Simulation summary

## amorphous In-Ga-Zn oxide (In:Ga:Zn = 1:3:6), Ga atom (neighbours O at 1.83, 1.85 and 1.85 Å; H at 1.58 Å; nearest metal Zn at 2.95 Å; 1.58 Å from the defect) at interstitial H (charge -1; as H on metal; nearest metals Ga at 1.6 Å, Ga at 2.0 Å, Ga at 2.9 Å, In at 3.0 Å and Zn at 3.3 Å)
HSE06 on r2SCAN geometries results
remark: such values missed their lab check; a learned potential made the glass; usually not the lowest form at this charge
quadrupole coupling C_Q of ⁷¹Ga: -13.2 MHz
field-gradient asymmetry η: 0.82

## a-InGaZnO$_4$ (cooling rate 3 K/ps), Ga atom (bonded to 4 O at 1.82 to 1.88 Å) (the higher in coupling of 2 such), sample 6, generated by quenching, no defect introduced
HSE06 on r2SCAN geometries results
remark: such values missed their lab check; a learned potential made the glass
quadrupole coupling C_Q of ⁷¹Ga: 22.9 MHz